Calculated properties

Task: estimate the DFT-LDA result for InGaS2 (space group P-6m2).
Answer: effective mass of electrons 0.15 mₑ

Task: estimate the DFT (PBE) result for rhombohedral SrY2SnO6 (space group R32) (same cell size and shape as SrBi2SnO6).
Answer: mean distance to the closest neighbouring atom 2.147 Å and ⟨d⟩ from the Y site to its 3 NNs 2.204 Å

Task: estimate the DFT (PBEsol) result for trigonal CO2 (space group P3_121).
Answer: formation energy per atom -0.90 eV atom⁻¹

Q: What does HSEsol give for monoclinic YScSi2O7 (space group C2)?
A: The calculated bandgap energy is 6.69 eV.